Calculated properties

Formula  Symmetry  Theory  Volume per atom [Å3/atom]
SbSiSe  P4/nmm  rev-vdW-DF2  22.6